Computed values

Q: What does r2SCAN+U give for Mg₁₄CoCrO₁₆ (P4/mmm, tetragonal)?
A: The n(Co 3d) per atom summed over filled states is 7.6, the DOS-weighted average of E − EF over occupied Co 3d states is -2.86 eV, the n(Cr 3d) per atom summed over filled states is 4.3, the DOS-weighted average of E − EF over occupied Cr 3d states is -4.28 eV, the n(O 2p) per atom summed over filled states is 5.5 and the DOS-weighted average of E − EF over occupied O 2p states is -5.85 eV.

Q: What does r2SCAN meta-GGA give for TbHoZn₂As₂O₂ (P4mm, tetragonal)?
A: The n(As 4s) per atom summed over filled states is 1.7, the occupied As 4s band centre relative to the VBM is -10.89 eV, the n(As 4p) per atom summed over filled states is 4.5, the occupied As 4p band centre relative to the VBM is -2.77 eV, the n(O 2p) per atom summed over filled states is 4.9 and the occupied O 2p band centre relative to the VBM is -4.42 eV.

Q: What does r2SCAN meta-GGA give for Sc₂BiN (P4/nmm, tetragonal)?
A: The n(Sc 3d) per atom summed over filled states is 1.6, the DOS-weighted average of E − EF over occupied Sc 3d states is -3.08 eV, the n(Bi 6s) per atom summed over filled states is 1.7, the DOS-weighted average of E − EF over occupied Bi 6s states is -11.12 eV, the n(Bi 6p) per atom summed over filled states is 3.9 and the DOS-weighted average of E − EF over occupied Bi 6p states is -2.57 eV.

Q: What does r2SCAN meta-GGA give for Gd₃BiO₇ (P-1, triclinic)?
A: The n(Gd 5d) per atom summed over filled states is 1.1, the occupied Gd 5d band centre relative to the VBM is -2.33 eV, the n(Gd 4f) per atom summed over filled states is 7.1, the occupied Gd 4f band centre relative to the VBM is -2.21 eV, the n(Bi 6s) per atom summed over filled states is 1.0 and the occupied Bi 6s band centre relative to the VBM is -8.82 eV.

Q: What does r2SCAN meta-GGA give for La5Ir4Sn10 (P4/mbm)?
A: The n(La 5d) per atom summed over filled states is 2.2, the DOS-weighted average of E − EF over occupied La 5d states is -2.32 eV, the n(La 4f) per atom summed over filled states is 0.2, the DOS-weighted average of E − EF over occupied La 4f states is -1.51 eV, the n(Ir 5d) per atom summed over filled states is 8.1 and the DOS-weighted average of E − EF over occupied Ir 5d states is -2.54 eV.

Q: What does r2SCAN+rVV10 give for Ca₃Sb₂Te₂S₄ (R-3m, rhombohedral)?
A: The n(Sb 5s) per atom summed over filled states is 1.9, the occupied Sb 5s band centre relative to the VBM is -8.50 eV, the n(Sb 5p) per atom summed over filled states is 2.6, the n(Te 5s) per atom summed over filled states is 1.9, the occupied Te 5s band centre relative to the VBM is -11.03 eV and the n(Te 5p) per atom summed over filled states is 4.2.

Task: estimate the r2SCAN meta-GGA result for delafossite silver indium oxide (R-3m, rhombohedral).
Answer: n(Ag 4d) per atom summed over filled states 9.7, occupied Ag 4d band centre relative to the VBM -2.75 eV, n(In 5s) per atom summed over filled states 0.5, occupied In 5s band centre relative to the VBM -5.53 eV, n(In 5p) per atom summed over filled states 0.7 and occupied In 5p band centre relative to the VBM -3.80 eV

Q: What does r2SCAN meta-GGA give for EuPdIn₂ (Cmcm, orthorhombic)?
A: The n(Eu 5d) per atom summed over filled states is 1.6, the DOS-weighted average of E − EF over occupied Eu 5d states is -2.97 eV, the n(Eu 4f) per atom summed over filled states is 6.9, the DOS-weighted average of E − EF over occupied Eu 4f states is -0.33 eV, the n(Pd 4d) per atom summed over filled states is 9.3 and the DOS-weighted average of E − EF over occupied Pd 4d states is -3.28 eV.

Q: What does r2SCAN meta-GGA give for lithium dihydrogen arsenate (Pna2₁, orthorhombic)?
A: The n(H 1s) per atom summed over filled states is 0.3, the occupied H 1s band centre relative to the VBM is -6.32 eV, the n(As 4s) per atom summed over filled states is 0.5, the occupied As 4s band centre relative to the VBM is -8.31 eV, the n(As 4p) per atom summed over filled states is 1.2 and the occupied As 4p band centre relative to the VBM is -4.25 eV.

Task: estimate the r2SCAN meta-GGA result for BaPtF (R-3m).
Answer: n(Ba 5p) per atom summed over filled states 6.0, occupied Ba 5p band centre relative to the VBM -12.88 eV, n(Pt 5d) per atom summed over filled states 9.2, occupied Pt 5d band centre relative to the VBM -2.36 eV, n(F 2p) per atom summed over filled states 5.7 and occupied F 2p band centre relative to the VBM -5.36 eV

Q: What does r2SCAN+U+rVV10 give for RbTiSnCl₆ (C2, monoclinic)?
A: The n(Sn 5p) per atom summed over filled states is 1.3, the n(Cl 3p) per atom summed over filled states is 5.5 and the occupied Cl 3p band centre relative to the VBM is -3.09 eV.

Task: estimate the r2SCAN meta-GGA result for aluminum tantalate (Pnc2, orthorhombic).
Answer: n(Al 3p) per atom summed over filled states 0.6, occupied Al 3p band centre relative to the VBM -4.14 eV, n(Ta 5d) per atom summed over filled states 2.3, occupied Ta 5d band centre relative to the VBM -4.30 eV, n(O 2p) per atom summed over filled states 5.0 and occupied O 2p band centre relative to the VBM -2.91 eV

Task: estimate the r2SCAN meta-GGA result for Y₆Mg₂₃Au (Fm-3m, cubic).
Answer: n(Y 4d) per atom summed over filled states 2.5, DOS-weighted average of E − EF over occupied Y 4d states -1.24 eV, n(Au 5d) per atom summed over filled states 9.5 and DOS-weighted average of E − EF over occupied Au 5d states -5.34 eV

Q: What does r2SCAN meta-GGA give for ThMn12-type YFe₁₂?
A: The n(Y 4d) per atom summed over filled states is 2.4, the DOS-weighted average of E − EF over occupied Y 4d states is -2.26 eV, the n(Fe 3d) per atom summed over filled states is 6.8 and the DOS-weighted average of E − EF over occupied Fe 3d states is -2.34 eV.

Q: What does r2SCAN meta-GGA give for LaInTeO₆ (P-31c, trigonal)?
A: The n(In 5p) per atom summed over filled states is 0.7, the occupied In 5p band centre relative to the VBM is -2.89 eV, the n(Te 5s) per atom summed over filled states is 0.7, the occupied Te 5s band centre relative to the VBM is -8.71 eV, the n(Te 5p) per atom summed over filled states is 1.2 and the occupied Te 5p band centre relative to the VBM is -4.73 eV.

Task: estimate the r2SCAN meta-GGA result for La₅Ta₂O₁₂ (C2/m, monoclinic).
Answer: n(La 5d) per atom summed over filled states 1.1, occupied La 5d band centre relative to the VBM -4.84 eV, n(La 4f) per atom summed over filled states 0.2, occupied La 4f band centre relative to the VBM -3.93 eV, n(Ta 5d) per atom summed over filled states 2.5 and occupied Ta 5d band centre relative to the VBM -5.88 eV

Task: estimate the r2SCAN+rVV10 result for CdSeO₃·H₂O (Pnma, orthorhombic).
Answer: n(Cd 4d) per atom summed over filled states 9.9, occupied Cd 4d band centre relative to the VBM -6.05 eV, n(H 1s) per atom summed over filled states 0.4, occupied H 1s band centre relative to the VBM -6.98 eV, n(Se 4p) per atom summed over filled states 2.1 and occupied Se 4p band centre relative to the VBM -4.46 eV

Q: What does r2SCAN meta-GGA give for Pd₃Ag₂Sb₂ (R-3m, rhombohedral)?
A: The n(Sb 5p) per atom summed over filled states is 3.4 and the DOS-weighted average of E − EF over occupied Sb 5p states is -4.10 eV.

Task: estimate the r2SCAN meta-GGA result for In₈As (I4/mmm, tetragonal).
Answer: n(In 5s) per atom summed over filled states 1.3, DOS-weighted average of E − EF over occupied In 5s states -4.56 eV, n(In 5p) per atom summed over filled states 1.7, DOS-weighted average of E − EF over occupied In 5p states -3.69 eV, n(As 4s) per atom summed over filled states 1.8 and DOS-weighted average of E − EF over occupied As 4s states -10.28 eV

Q: What does r2SCAN meta-GGA give for Rb2BaAcF8 (I-4m2)?
A: The n(Rb 4p) per atom summed over filled states is 6.0, the DOS-weighted average of E − EF over occupied Rb 4p states is -6.37 eV, the n(Ba 5p) per atom summed over filled states is 5.9, the DOS-weighted average of E − EF over occupied Ba 5p states is -8.15 eV, the n(Ac 6d) per atom summed over filled states is 0.8 and the DOS-weighted average of E − EF over occupied Ac 6d states is -1.43 eV.

Q: What does r2SCAN meta-GGA give for Ba₃In₈Ga₃ (C2/m, monoclinic)?
A: The n(Ga 4s) per atom summed over filled states is 1.3, the DOS-weighted average of E − EF over occupied Ga 4s states is -5.77 eV, the n(Ga 4p) per atom summed over filled states is 2.2 and the DOS-weighted average of E − EF over occupied Ga 4p states is -2.57 eV.

Q: What does r2SCAN meta-GGA give for indium oxyhydroxide (P2₁3, cubic)?
A: The n(H 1s) per atom summed over filled states is 0.3 and the occupied H 1s band centre relative to the VBM is -5.42 eV.

Q: What does r2SCAN meta-GGA give for Mg₂Ru₅GaB₂ (Pmc2₁, orthorhombic)?
A: The n(Ru 4d) per atom summed over filled states is 7.4, the DOS-weighted average of E − EF over occupied Ru 4d states is -2.47 eV, the n(Ga 4s) per atom summed over filled states is 1.1, the DOS-weighted average of E − EF over occupied Ga 4s states is -7.22 eV, the n(Ga 4p) per atom summed over filled states is 2.3 and the DOS-weighted average of E − EF over occupied Ga 4p states is -3.51 eV.

Task: estimate the r2SCAN+rVV10 result for Y₆InAs₂Se₃ (C2/m, monoclinic).
Answer: n(Y 4d) per atom summed over filled states 2.0, n(In 5s) per atom summed over filled states 1.2, DOS-weighted average of E − EF over occupied In 5s states -5.59 eV, n(In 5p) per atom summed over filled states 2.5, DOS-weighted average of E − EF over occupied In 5p states -1.25 eV and n(As 4s) per atom summed over filled states 1.5

Q: What does r2SCAN meta-GGA give for BiCu2AlS4 (I-42m)?
A: The n(Bi 6s) per atom summed over filled states is 2.0, the occupied Bi 6s band centre relative to the VBM is -10.84 eV, the n(Bi 6p) per atom summed over filled states is 2.2, the n(Cu 3d) per atom summed over filled states is 9.8, the occupied Cu 3d band centre relative to the VBM is -1.65 eV and the n(Al 3p) per atom summed over filled states is 1.6.

Task: estimate the r2SCAN meta-GGA result for La2Pd3Si5 (Ibam).
Answer: n(La 5d) per atom summed over filled states 2.3, DOS-weighted average of E − EF over occupied La 5d states -2.94 eV, n(La 4f) per atom summed over filled states 0.2, DOS-weighted average of E − EF over occupied La 4f states -2.13 eV, n(Pd 4d) per atom summed over filled states 9.2 and DOS-weighted average of E − EF over occupied Pd 4d states -4.25 eV

Q: What does r2SCAN+U give for LiAc₃Mn₂O₉ (P-3m1, trigonal)?
A: The n(Mn 3d) per atom summed over filled states is 4.8, the occupied Mn 3d band centre relative to the VBM is -3.57 eV, the n(Ac 6d) per atom summed over filled states is 1.0, the occupied Ac 6d band centre relative to the VBM is -2.46 eV, the n(Ac 5f) per atom summed over filled states is 0.4 and the occupied Ac 5f band centre relative to the VBM is -2.06 eV.

Task: estimate the r2SCAN meta-GGA result for Re2Al (I4/mmm).
Answer: n(Re 5d) per atom summed over filled states 6.1, DOS-weighted average of E − EF over occupied Re 5d states -3.17 eV, n(Al 3p) per atom summed over filled states 2.2 and DOS-weighted average of E − EF over occupied Al 3p states -4.43 eV

Task: estimate the r2SCAN+U result for Na₉Co₂O₇ (Pca2₁, orthorhombic).
Answer: n(Co 3d) per atom summed over filled states 7.0, occupied Co 3d band centre relative to the VBM -3.73 eV, n(O 2p) per atom summed over filled states 5.3 and occupied O 2p band centre relative to the VBM -2.21 eV

Q: What does r2SCAN meta-GGA give for Ti₂Rh₉Pd (P4/mmm, tetragonal)?
A: The n(Ti 3d) per atom summed over filled states is 2.7, the DOS-weighted average of E − EF over occupied Ti 3d states is -2.46 eV, the n(Rh 4d) per atom summed over filled states is 8.2, the DOS-weighted average of E − EF over occupied Rh 4d states is -2.82 eV, the n(Pd 4d) per atom summed over filled states is 9.2 and the DOS-weighted average of E − EF over occupied Pd 4d states is -3.28 eV.

Task: estimate the r2SCAN+U result for Ce2Br5 (P21/m).
Answer: n(Ce 5d) per atom summed over filled states 1.6, n(Ce 4f) per atom summed over filled states 1.3, occupied Ce 4f band centre relative to the VBM -1.35 eV, n(Br 4p) per atom summed over filled states 5.3 and occupied Br 4p band centre relative to the VBM -4.52 eV

Task: estimate the r2SCAN+rVV10 result for YSn₂Bi (P4/mmm, tetragonal).
Answer: n(Bi 6s) per atom summed over filled states 1.8, DOS-weighted average of E − EF over occupied Bi 6s states -11.26 eV, n(Bi 6p) per atom summed over filled states 3.2 and DOS-weighted average of E − EF over occupied Bi 6p states -3.20 eV